Computed values

Hf1 S3 Se1 Zr1 (No. 12), 2D sheet, 2 layers / HSE06+D3 / cleavage energy: 0.25 J/m^2
Cu2 In3 Y3 (No. 189), (10-10) surface plane, 6.5 Å film / r2SCAN (remark: doubtful) / D(E) averaged from about 0.2 eV below to about 0.2 eV above E_F: 1.008 states/eV per atom
Al4 Cu4 La3 (No. 217) / r2SCAN (remark: doubtful: it includes the strain energy of another functional's geometry) / formation energy per atom: -0.35 eV atom⁻¹
Fr1 Hg1 Li1 Se2 (No. 119), (100) surface plane, 8.8 Å film / TASK / valence band maximum below the vacuum level: 5.02 eV